* Be₄Re₃B₄ (I4/mmm): r2SCAN net spin moment 0.00 μB per atom
* Ca3Mg2As2S2 (C2/m): r2SCAN net spin moment 0.00 μB per atom
* InAuPbO₅ (Ccce): r2SCAN+rVV10 net spin moment 0.00 μB per atom
* Ga₂Ge₇ (Cmc2₁): r2SCAN net spin moment 0.00 μB per atom